Simulation summary

otherwise H-passivated Si(001)-2×1 surface with rebonded SB steps, reaction SiH2Cl2(g) → SiHCl2* + H* (dissociative adsorption) at the two atoms of the upper terrace's last dimer (bare Si and bare Si), 4.73 nm² cell by transition-state theory on HSE06-D3(BJ)//r2SCAN+rVV10 (remark: r2SCAN+rVV10 missed its lab check on barriers) → base-10 logarithm of the per-site rate (s⁻¹, per free site) of barrier crossing from the gas at 1 Torr and 400 °C 2.8, base-10 logarithm of the per-site rate (s⁻¹, per free site) of barrier crossing from the gas at 1 Torr and 600 °C 2.5, base-10 logarithm of the per-site rate (s⁻¹, per free site) of barrier crossing from the gas at 1 Torr and 800 °C 2.3, base-10 logarithm of the per-site rate (s⁻¹, per free site) of barrier crossing from the gas at 1 Torr and 1000 °C 2.2, log10(k/s⁻¹) from the adsorbed state at 400 °C 10.1, log10(k/s⁻¹) from the adsorbed state at 600 °C 10.4
SF6 adsorbed on fluorinated α-Al2O3(0001), with 15.3 bridging F per nm², coverage 0.73 per nm², intact by r2SCAN+rVV10 → minimum nonbonded F(ads)···F(surf) distance 2.93 angstrom, largest change in S-F bond length on adsorption -0.001 angstrom
disordered RuO2 layer on Ru(0001), with 3.8 OH per nm² (a model of ruthenium's native oxide) versus amorphous SiO2 with 4.1 OH per nm², initial uptake of tricarbonyl(trimethylenemethane)ruthenium after the inhibitor aniline (100 Pa; a layer with a one-molecule gap in each cell wherever it stays), precursor at 10 Pa by transition-state theory on r2SCAN+rVV10 (no better than guessing on published processes) (remark: this method missed its lab check on sticking probabilities; first steps on ideal surfaces, not a film's selectivity; one patch of a glass that a learned potential made; the limits are for a further step that takes 1 s or no time; the reference surface relaxed to a lower form; the slab has a lower form; this approach missed its lab check on selectivity; uptake on oxidised Ru is rough) → lower bound of log10 of the oxidized-Ru-to-SiO2 uptake-rate ratio at 250 °C -3.7, lower bound of log10 of the oxidized-Ru-to-SiO2 uptake-rate ratio at 350 °C -3.0, upper limit of log10 of the uptake rate on oxidised Ru over that on SiO2 at 250 °C -2.2, upper limit of log10 of the uptake rate on oxidised Ru over that on SiO2 at 350 °C 0.3
gaseous PdMe2, name: dimethylpalladium by PBE0-D3(BJ)//ωB97X-D3(BJ) (remark: not checked against measurements) → ionisation energy (vertical) 8.24 eV, adiabatic ionization potential 8.15 eV, adiabatic electron affinity Eea 0.71 eV, vertical photodetachment energy of the anion 2.44 eV
gas-phase dissociative ionization e⁻ + SiMe3(OPh) → SiMe2(OPh) + CH3⁺ + 2 e⁻ by PBE0-D3(BJ)//ωB97X-D3(BJ) (remark: not checked against measurements) → reaction threshold energy from thermochemistry at 0 K 13.82 eV
isolated system of one neutral beryllium atom and one neutral molybdenum atom, lowest electronic state found by scalar-relativistic r2SCAN → highest occupied molecular orbital (HOMO) energy at r = 1.4 Å -5.17 eV, highest occupied molecular orbital (HOMO) energy at r = 1.5 Å -5.20 eV, highest occupied molecular orbital (HOMO) energy at r = 1.6 Å -4.61 eV, highest occupied molecular orbital (HOMO) energy at r = 1.8 Å -3.91 eV, highest occupied molecular orbital (HOMO) energy at r = 2 Å -4.11 eV, highest occupied molecular orbital (HOMO) energy at r = 2.2 Å -4.24 eV
GeSi3 (P-4m2), substitutional Ba impurity at the Ge site (BaGe), an ordered alloy by G0W0@r2SCAN + r2SCAN relaxation energies (remark: not converged with the cell's size; not checked against measurements) → (0/1-) level relative to the valence band maximum 0.64 eV
isolated system of one neutral silicon atom and one neutral osmium atom, lowest electronic state found, relative to the separate atoms by scalar-relativistic Hartree-Fock (remark: not checked against measurements; lacks spin-orbit coupling, which matters here) → energy relative to the separated atoms at R = 1.5 Å 11.91 eV, energy relative to the separated atoms at R = 1.6 Å 6.922 eV, energy relative to the separated atoms at R = 1.8 Å 1.379 eV, energy relative to the separated atoms at R = 2 Å -0.773 eV
amorphous HfO2 with 6.7 OH/nm², bis(ethylcyclopentadienyl)ruthenium adsorbed on a full inhibitor layer of 3-hexyne (bound by hexyne + H* → C6H11*; 2.5 per nm²), less one molecule per cell,, 1.19 nm² cell by transition-state theory on HSE06-D3(BJ)//r2SCAN+rVV10 (remark: not checked against measurements; crowded by its periodic images; one patch of a glass that a learned potential made; with estimated vibrations) → activation energy of non-dissociative desorption at 250 °C (Arrhenius) 1.02 eV, log10(k_des/s⁻¹) for molecular desorption at 150 °C 6.1, log10(k_des/s⁻¹) for molecular desorption at 250 °C 8.4, log10(k_des/s⁻¹) for molecular desorption at 350 °C 10.0
CuCl2(001), reaction Cu* + 2 Cl* + 2 C2H6(g) → Cu vacancy + Cu(C2H5)2(g) + 2 HCl(g) at a top Cu atom (originally bonded to 4 Cl), 1.67 nm² cell by RPBE//r2SCAN+rVV10 (remark: r2SCAN+rVV10 missed its lab check on which materials etch; a lower magnetic state may exist; its electronic state is in doubt) → overall reaction energy, normalized per atom removed 4.21 eV
hydrogenated amorphous silicon nitride (SiN:H) with 20% H (modelled as Si44N62H26), reaction Si-H + NH3 → Si-NH2 + H2 of one molecule with one Si-H bond, at one 1.46 Å bond picked as typical, with the attacked Si bonded to 1 H and 3 N, and the leaving H to 1 Si by transition-state theory on r2SCAN+rVV10 (remark: not checked against measurements; the glass is a bond-switching model; may be several orders of magnitude too high; no tunnelling or back reaction) → log10 of the rate constant in s⁻¹ from the pre-reaction complex at 25 °C -30.9, reaction rate per bond at 25 °C in equilibrium with a gas reservoir at 1 bar (log10 of the value in s⁻¹) -30.9
amorphous InGaZnO4 cooled from the melt at 3 K/ps, random atom, defect-free by r2SCAN ΔSCF (remark: not checked against measurements; a learned potential made the glass) → average O 1s binding energy of the 3 sites bonded to 1 Ga and 3 Zn minus the average for O in the defect-free film 0.14 eV, average O 1s binding energy of the 5 sites bonded to 2 In and 1 Ga minus the average for O in the defect-free film -0.30 eV, O 1s core-level shift (CLS) averaged over the 4 sites with 2 In, 1 Ga and 1 Zn as bonded neighbours, referenced to the mean O binding energy in the defect-free film -0.14 eV, average O 1s binding energy of the 3 sites bonded to 3 In and 1 Ga minus the average for O in the defect-free film 0.10 eV, average O 1s binding energy of the 6 sites bonded to 1 In and 2 Ga minus the average for O in the defect-free film 0.19 eV, O 1s core-level shift (CLS) averaged over the 6 sites with 1 In, 1 Ga and 1 Zn as bonded neighbours, referenced to the mean O binding energy in the defect-free film -0.14 eV
silanol-terminated SiO2 (α-cristobalite, (101) face) with 4.9 single ≡Si–OH sites per nm², Hf atom (in C3H7Cl2HfO; bonded to O and 2 Cl, and to 2 O of the surface) of the adsorbed product of the step O-HfCl3* + iPrOH → O-HfCl2(OiPr)* + HCl (earlier: HfCl4 binds at O-H and loses Cl as HCl), coverage 0.61 per nm² by r2SCAN+rVV10 (remark: the product may have lower forms) → Hf–O bond length 1.87 angstrom, smallest bonded Hf–Cl distance 2.39 angstrom, Hf-Cl bond length (max) 2.40 angstrom, minimum Hf–O bond distance to the substrate 1.93 angstrom, distance from Hf to the farthest surface O atom bonded to it 2.41 angstrom, height above the topmost non-hydrogen atom of the adsorbate-free surface 1.3 angstrom
the gas-phase reaction PF3 + H2O → PF2(OH) + HF by transition-state theory on r2SCAN-D4//PBE0-D3(BJ) (remark: not checked against measurements; the barrier from the reactants' complex may be much higher) → common logarithm of the pseudo-unimolecular rate constant in s⁻¹ at 200 °C with the co-reactant at 100 Pa -11.0, common logarithm of the pseudo-unimolecular rate constant in s⁻¹ at 300 °C with the co-reactant at 100 Pa -8.6, common logarithm of the pseudo-unimolecular rate constant in s⁻¹ at 400 °C with the co-reactant at 100 Pa -6.9
gas-phase reaction LaCl3(NH2Me) → LaCl3 + MeNH2 by a collision-limit estimate on ωB97M-V//PBE0-D3(BJ) (remark: not checked against measurements) → log10(k∞,max/s⁻¹) at 200 °C 3.9, log10(k∞,max/s⁻¹) at 300 °C 6.4, log10(k∞,max/s⁻¹) at 400 °C 8.1
the bcc W(110) / 3 atomic planes of Ta-terminated rock-salt TaN(111) / bcc W(110) junction, listed from the bottom up, matched at 6:5:6 surface cells, strained by up to 1.3%, each crystal's close-packed rows turned from the last one's by 19° then 19° by DFT (PBEsol) (remark: the same calculation in r2SCAN missed its lab check; an idealized interface) → W_adh (TaN/upper W) 5.64 J m-2
one additional Li atom in an amorphous SiO2 network carrying one OH group per six Si atoms, charge +1, Fermi level at mid-gap, mean over cells' lowest sites by DFT (r2SCAN) (remark: not checked against measurements; the glass is a bond-switching model) → dissolution energy relative to bulk Li -2.18 eV, solution energy relative to a free Li atom -3.76 eV
amorphous HfSiO4, reaction Hf-O + H2 → Hf-H + H-O of one molecule with one Hf-O bond, at one 2.24 Å bond picked as typical, with the attacked Hf bonded to 6 O, and the leaving O to 1 Si and 2 Hf at angles of 104° and 127° to the bond, in the product by r2SCAN+rVV10 (remark: a learned potential made the glass; other bonds change too; the attacked bond doesn't fully break) → Bader charge on the attacked Hf atom 2.59 e, Bader charge on the leaving O atom -1.48 e, Bader effective charge of the attacking H atom from the molecule -0.55 e, partial charge (Bader) on the transferred H 0.70 e
cluster of 5 Ru atoms on the clean β-Mo2N(001) surface, lowest heaped or upright form by DFT (PBEsol) → min. d(Ru–Ru), intracluster 2.39 angstrom, d_min to surface N 2.02 angstrom, Bader net charge on the supported cluster (positive = electron-deficient) -0.87 e, net spin magnetization of the cluster by Hirshfeld partitioning 0.0 μ_B, cluster adhesion energy referenced to the unrelaxed gas-phase cluster in its supported shape (positive means bound) 14.44 eV
(111)-oriented rock-salt SrO/BaO superlattice, 1 and 1 cation planes in turn, stress-free, space group R-3m by r2SCAN+rVV10 (remark: not checked against measurements) → theoretical band gap 2.96 eV
(2×1)-reconstructed Ge(100) surface with each dimer atom capped by a single H, etch step (*Ge)2GeF2 + HF(g) + H2O(g) → (*Ge)GeF3 + *GeH + H2O(g) (HF breaking the Ge-Ge back bond, with H2O as the proton's relay; once the site has reacted with 1 HF), 1.28 nm² cell by rev-vdW-DF2//r2SCAN+rVV10 (remark: r2SCAN+rVV10 missed its lab check on barriers; a lower path may exist) → activation energy from the adsorbed state 1.57 eV, energy of the transition state with respect to the infinitely separated reactants 0.64 eV, reverse barrier height measured from the adsorbed product state 0.98 eV
polar orthorhombic (Pca21) ZrO2 with Ca on 3.12% of the cation sites and compensating vacancies on 1.56% of the O sites, (111) film at -1% biaxial strain, one quasi-random Zr31CaO63 cell, uniform polarization reversal with oxygen crossing the cation planes, through Pbcm by DFT (r2SCAN) (remark: not checked against measurements) → ΔEsw (switching barrier) 138.6 meV per formula unit, ΔE between final and initial polarization states, E_final − E_initial, with dopants kept on their original sites 0.3 meV per formula unit, spontaneous polarization Ps (half the switched charge along c) 65.5 μC cm⁻²
electron-attachment-induced fragmentation of vapor-phase SiClBr2I into SiBr2I⁻ and neutral Cl by B2GP-PLYP-D3(BJ)//ωB97X-D3(BJ) (remark: not checked against measurements) → reaction threshold energy from thermochemistry at 0 K 1.26 eV
(Y, Ta)-codoped t-ZrO2 (P42/nmc) with dopants on 6.25% and 6.25% of cation sites, respectively, clamped to the polar phase's (001) plane at 0% biaxial strain, in its own lowest orientation, one quasi-random Zr28Y2Ta2O64 cell by DFT (LDA) (remark: not checked against measurements) → ⟨ε∞⟩ 5.51
SiCH3 adsorbed on Si-terminated Mo3Si(110) by rev-vdW-DF2 → q_ads (Bader) -0.04 e, Δφ on adsorption at 1.35 nm² per adsorbate -0.30 eV, top harmonic vibrational frequency of the adsorbed species 3038 cm⁻¹
zinc-blende GeSi (F-43m), vacancy on Ge's site, ordered model, charge +2, no free-carrier scattering, 1e20 defects/cm³, 300 K, relaxation-time approximation by HSE06 (partly with r2SCAN force constants) + T-matrix and Boltzmann transport (remark: the same calculation in r2SCAN missed its lab check on dopants that give free carriers; from a small supercell, whose images affect the defect strongly; the real, disordered material conducts heat much less well; a lower structure may have been missed; this charge state may not be the stable one; rough, as an atom is too loosely held to be harmonic) → phonon frequency at 50% cumulative lattice thermal conductivity 2.0 THz, phonon mean free path at 50% cumulative thermal conductivity 36 nm
[Bi(H2O)8]³⁺(aq) + C2H6O7P2²⁻(aq) ⇌ [Bi(C2H6O7P2)(H2O)6]⁺(aq) + 2 H2O, ligand, in any protonation state: 1-hydroxyethane-1,1-diphosphonate by r2SCAN-D4/SMD//B3LYP-D4 with 12 explicit outer waters (remark: the same calculation in ωB97M-V/SMD missed its lab check; the method's mean absolute error on like measurements is 1.9 log units) → log10 K_assoc at T = 25 °C 8.6
ferroelectric lithium metatantalate (R3c), Al in an interstitial position (Al_i) by r2SCAN with HSE06 band edges (remark: a lower state may be missing; the guest may have taken a host atom's site; a further charge may be stable) → max. stable charge state q 3 e
hydrogen adatom on nickel (100) by r2SCAN+rVV10 (remark: not checked against measurements) → ΔE_ads from the free atom (negative = exothermic) -2.956 eV
monoclinic Hf0.5Zr0.5O2 (P21/c) alloyed with Al and Ta at 12.5% and 12.5% of the metal sites, respectively, stress-free, one quasi-random Hf12Zr12Al4Ta4O64 cell by DFT (PBEsol) (remark: not checked against measurements) → ΔE vs. Pca2_1 -63.1 meV per formula unit
(0001) surface of β-Si3N4 terminated by Cl (6.0 nm⁻²) and NH (6.0 nm⁻²), etch step (*N)2(*NH)SiCl + HF(g) + HF(g) → (*N)2(*NH)SiF + HCl(g) + HF(g) (HF replacing Cl, with a second HF as the proton's relay), 1.50 nm² cell by r2SCAN+rVV10 → length of the newly formed Si–F bond in the product 1.60 angstrom
Co(CH2CHCH)(CO)3 adsorbed on the Co (0001) facet by RPBE//rev-vdW-DF2 (remark: the same calculation in rev-vdW-DF2 missed its lab check) → formation energy relative to Co(s), CH4(g), H2O(g) and H2(g) 9.62 eV